First-principles data

At the LDA level, Be1 Hg2 Te4 Zn1 [No. 115] (remark: doubtful: the gap is so narrow that the bands may be inverted) shows a hole effective mass (harmonic mean over directions) of 0.064 m0.